ωB97M-V/SMD//B3LYP-D4 predicts that the third transition state in the aqueous oxidation of the Ge-Si bond of Ge(OH)2F-SiH3 (a cluster model of SiGe) by peracetic acid (3 further explicit waters, etchant at 1 mol/L, multistep oxidation; at this point: Ge-O forms, Ge-Si breaks, O-O breaks and H transfer) has a Wiberg bond index (WBI) for the Ge-Si bond to the departing group of 0.66, an IAO-derived charge of the germanium center of 1.23 e, an IAO partial charge of the leaving silicon atom of 0.67 e and a Wiberg bond order of the Ge–O bond being formed of 0.11.
ωB97M-V/SMD//B3LYP-D4 gives TS2 (aqueous Ge–Si cleavage by HF<sub>2</sub>⁻, Ge(SiH<sub>3</sub>)(OH)F-SiH<sub>3</sub> cluster model of SiGe) (3 further explicit waters, etchant at 1 mol/L, associative path; at this point: Ge-Si breaks) a Wiberg bond index (WBI) for the Ge-Si bond to the departing group of 0.12, an IAO-derived charge of the germanium center of 1.37 e and an IAO partial charge of the leaving silicon atom of -0.28 e.
ωB97M-V/SMD//B3LYP-D4 gives the first transition state in the aqueous oxidation of the Ge-Si bond of Ge(SiH3)3-SiH3 (a cluster model of SiGe) by H2O2 with NH3 (3 further explicit waters, etchant at 1 mol/L, its parts already together, multistep oxidation; at this point: Si-O forms) a Wiberg bond index (WBI) for the Ge-Si bond to the departing group of 0.96, an IAO-derived charge of the germanium center of -0.29 e and an IAO partial charge of the leaving silicon atom of 0.51 e.